Calculations on Mn3O5Zn2 in I4/mmm, No. 139 with MACE-MPA-0 (machine-learned potential) yield a bulk modulus B0 of 165 GPa. Calculations on zinc-blende Si0.5Ge0.5 in F-43m, No. 216 with DFT-r2SCAN yield a polycrystalline longitudinal elastic wave velocity vl of 6.592 km s⁻¹, a polycrystalline shear wave velocity of 4.047 km s⁻¹ and a ΘD (elastic) of 479.7 K. Calculations on monoclinic GaInO3 ((010) in-plane biaxial strain of +3%) with DFT-PBEsol yield an electron band mass of 0.19 m0. With GFN1-xTB (tight binding), we obtain for ordered Sn0.125Ge0.25Si0.625 in P3m1, No. 156 ((0001) in-plane biaxial strain of +1.6%) a strain energy Es of 5.356 meV per atom and an average of the two in-plane principal stresses (tension taken as positive) of 2.257 GPa. With SevenNet-0 (machine-learned potential), we obtain for Ag11CuSn4 in Pm, No. 6 a bulk modulus B0 of 74 GPa. With GW (G₀W₀@PBE), we obtain for hafnium germanate in Pmmn, No. 59 a theoretical smallest valence-to-conduction band gap at the same k-point of 2.484 eV. With DFT-PBEsol, we obtain for CrN2Ta in P3m1, No. 156 (spins antiparallel between neighbouring (10-11) planes) a density of states within about 0.4 eV of the Fermi energy of 0.638 states/eV per atom and a ΔE vs. ferromagnetic start of -17.24 meV per Cr atom. With PET-OMat-S+D3(BJ) (machine-learned potential), we obtain for zinc-blende magnesia a G_VRH of 51.81 GPa, an E_VRH of 135.8 GPa, a C11 of 155.0 GPa, a C12 of 102.1 GPa and a C44 of 81.03 GPa. When MgO (periclase, Fm-3m) is measured, the shear modulus is 131 GPa (298 K, isotropic aggregate (VRH)). When MgO (phase not stated) is measured, the Young's modulus is 310 GPa (single crystal, 298 K, whisker, along whisker axis). Calculations on niobium disilicide in Fm-3m, No. 225 with MACE-MPA-0 (machine-learned potential) yield an E_f of 0.34 eV atom⁻¹. Experimentally, NbSi2 (hexagonal, P6222) has a formation enthalpy of -138.1 kJ/mol (298 K). Calculations on ordered WS0.5Se1.5 in P3m1, No. 156 with GFN1-xTB (tight binding) yield an atomic volume of 18.3 Å³ per atom. With DFT-PBE, we obtain for CHfN2Ti2 in P-3m1, No. 164 an atomic volume of 10.6 Å³ per atom. With DFT-PBE, we obtain for barium iron tantalate in P4/mmm, No. 123 an atomic volume of 13.7 Å³ per atom.